Calculated properties

## molybdenum gallium boride (MoGaB) in Cmmm, orthorhombic
DFT-r2SCAN results
theoretical density: 7.42 g cm⁻³
cohesive energy: 5.18 eV/atom
density of states at the Fermi energy: 0.36 per eV per atom

## silver cobalt chloride (Ag2CoCl6) in P-1, triclinic
r2SCAN+U results
theoretical density: 3.71 g cm⁻³
E_hull (compound itself excluded from the hull): 20 meV atom⁻¹

## potassium copper niobium selenide (KCu2NbSe4) in Ama2, orthorhombic
r2SCAN+rVV10 results
theoretical density: 4.72 g cm⁻³
E_hull (compound itself excluded from the hull): -3 meV atom⁻¹
cohesive energy: 4.18 eV/atom

## La3Zn8 intermetallic in Immm, orthorhombic
DFT-PBE results
theoretical density: 6.42 g cm⁻³
cohesive energy: 2.29 eV/atom
density of states at the Fermi energy: 1.09 per eV per atom

## GdGaWO6 in P321
r2SCAN+U results
theoretical density: 7.75 g cm⁻³
E_hull (compound itself excluded from the hull): 64 meV atom⁻¹

## manganese fluoride (MnF3) in P6/m, hexagonal
r2SCAN+U results
theoretical density: 2.97 g cm⁻³
experimental value: MnF3 (triclinic, distorted rhombohedral, P-1): density 3.66 g/cm³ (powder, X-ray diffraction)

## As2 B2 Hf8 Te5 in R-3m, rhombohedral
r2SCAN+rVV10 results
theoretical density: 10.28 g cm⁻³
E_hull (compound itself excluded from the hull): 60 meV atom⁻¹
cohesive energy: 5.90 eV/atom
density of states at the Fermi energy: 0.42 per eV per atom

## strontium magnesium phosphide (Sr2MgP2) in Cmc21, orthorhombic
DFT-r2SCAN results
theoretical density: 3.22 g cm⁻³
E_hull (compound itself excluded from the hull): -27 meV atom⁻¹
cohesive energy: 3.65 eV/atom